At the r2SCAN level, Hf₃V₃GeSi₂ [#189] shows a net magnetization of 0.51 μ_B/atom. According to EAM (force field), Pd5Ag4 [I4/mmm] has an elastic stiffness coefficient c44 of 59.17 GPa, a Hill-averaged Poisson ratio of 0.377, a longitudinal sound speed in the polycrystalline material of 4.176 km s⁻¹, a polycrystalline shear wave velocity of 1.856 km s⁻¹ and a Debye temperature ΘD from the average sound velocity of 249.4 K. According to MS-B86bl, Pt2Pd8MgInGe2 [I4/mmm] has an average DOS within approximately ±0.4 eV of the Fermi level of 0.661 states/eV per atom. At the r2SCAN level, Li₂BaCrO₄ [#121] (at the lattice parameters of Li₂SrCrO₄) shows a G_VRH of 29.51 GPa, a modulus of elasticity (Hill average) of 82.36 GPa, an elastic stiffness coefficient c11 of 194.2 GPa, an elastic stiffness coefficient c12 of 101.4 GPa, an elastic stiffness coefficient c13 of 96.22 GPa and an elastic stiffness coefficient c33 of 206.5 GPa.